We ran LC-ωPBE-D3(BJ)/SMD//B3LYP-D4 on H2SO4 attack on a MoO2(OH)-OMoO2OH cluster representing MoO3 with Mo–O bond rupture in aqueous medium (3 further explicit waters, etchant at 1 mol/L, its parts already together, a path on which the metal first binds the new group) (remark: this method missed its lab check; includes the metal's uptake of water; the metal may hold too few waters; forms with a further bridge, which can be much lower, were left out) and found that its Gibbs free energy of the reactant complex relative to the separated reactants at 25 °C is -4.2 kJ/mol, its G(TS1) − G(separated reactants) for Mo–O formation at 25 °C is 13.2 kJ/mol, its Gibbs energy change at 25 °C from the separated reactants to the first intermediate (bond uncleaved, metal bearing a new group other than water) is -8.6 kJ/mol, its relative free energy of the second transition structure (H transfer) at 25 °C, with the sum of the isolated reactants set to zero is 16.8 kJ/mol, its Gibbs energy of the 2nd intermediate with respect to the infinitely separated reactants at 25 °C (bond retained, new group other than water coordinated to the metal) is 10.3 kJ/mol and its ΔG‡ for Mo-O bond cleavage via TS3 measured from the separated reactants at 25 °C is 32.8 kJ/mol.
We ran DD-PBE0 on HSE06 geometries on the complex formed by a vacant oxygen site and a substitutional tungsten impurity at the hafnium site in ordered Hf0.5Zr0.5O2 (Pc, monoclinic) (polar orthorhombic phase, Hf and Zr in alternate (001) planes, charge 0, spin 1, on the O site with 2 Hf and 2 Zr at a mean 2.19 Å, about C1 symmetry, nucleus: Zr with 6 O at 2.04 to 2.36 Å, 3.3 Å from the atom with the most spin) and found that its net spin within the atom's Voronoi cell is -0.006 electrons.
We ran PBE0-D3(BJ)/SMD//B3LYP-D4 on Si-H bond scission in Si(SiH3)2(OH)-H by HF plus H3O⁺ in aqueous solution (model of silicon) (3 further explicit waters, etchant at 1 mol/L, its parts already together, associative path) (remark: this method missed its lab check; the change with temperature is unreliable) and found that its log₁₀(k_TST/s⁻¹) per bond (80 °C, [preassociated etchant] = 1 M) is 2.0.
When the aqueous cleavage of the Si-H bond of SiH2(SiH3)-H (a cluster model of silicon) by OH⁻ with N(CH3)4⁺ (3 further explicit waters, etchant at 1 mol/L, its parts already together, associative path) is calculated with ωB97M-V/SMD//B3LYP-D4 (remark: this method missed its lab check; the change with temperature is unreliable), the free energy of activation ΔG_act (80 °C, max. rise from reactants or any prior minimum) is 73.4 kJ/mol and the log₁₀(k_TST/s⁻¹) per bond (80 °C, [preassociated etchant] = 1 M) is 2.0.